r2SCANh predicts that ordered In₂Te₁.₅S₁.₅ [P1] (remark: doubtful: it includes the strain energy of another functional's geometry) has an energy of mixing ΔE_mix (reference states: In₂S₃ and In₂Te₃, both in space group Imm2) of 22.25 meV atom⁻¹.